Relaxed structures from a DFT study of an ordered alloy with Si on 1 of 8 Ge sites in Ge (Fd-3m); neutral Ge7Si cell of symmetry P-43m, in shear on (111) along [11-2]

They can include metastable forms, forms that only their symmetry keeps from distorting, and reference structures, such as a clean host or a free molecule. Many lattices were held, and may come from another functional.

The crystal with its guest (Ge7Si), relaxed in r2SCAN with the lattice free:
{"group": "P-43m", "cell": {"a": 5.645}, "sites": [["Ge", "3d", 0, 0, 0.5], ["Ge", "4e", 0.253, 0.253, 0.253], ["Si", "1b", 0.5, 0.5, 0.5]]}
